Calculations on Pt3SeS3Te2 in P3m1 (P3m1 order with 17% unlike pairs) with vdW-DF-C09 (remark: doubtful: it includes the strain energy of another functional's geometry) yield an energy difference ΔE with respect to the P3m1 arrangement having 33% dissimilar-atom pairs of 4.083 meV/atom.